DFT results

InGaZnO<sub>4</sub> quenched into the amorphous state at 3 K ps⁻¹, Ga atom (bonded to 4 O; 3.06 Å from the defect) at an O vacancy holding one H (charge -1; as H on metal; the missing O was bonded to 2 Ga and 2 Zn; nearest metals Zn at 1.3 Å, Zn at 1.6 Å, Ga at 2.3 Å, In at 2.8 Å and Ga at 3.2 Å)
functional: HSE06 on r²SCAN geometries
remark: such values missed their lab check; a learned potential made the glass; it may ionize in a larger cell; metals trap two of the electrons, and in HSE06 such forms are almost never as stable as charge +1; the sign means little, as η is near 1
gallium-71 quadrupolar coupling C_Q: -6.7 MHz